DFT results

Compound  Case  Functional  Remark  Potential energy (relative to the slab at rest and the projectile far away) [eV]
pristine W(110)  one impact of a neutral 25 eV Ar atom, incident along the normal, on a line that passes 1.57 Å from W at the top and 1.69 Å from W at the top, slab at 0 K, at the moment of the greatest force on the projectile  r²SCAN  not checked against measurements; one trajectory, not a mean  15.64